ordered GaP0.6Sb0.4 in I-4m2, lattice parameters set to In5P3Sb2 values
functional: HSEsol
calculated E_gap: 0.00 eV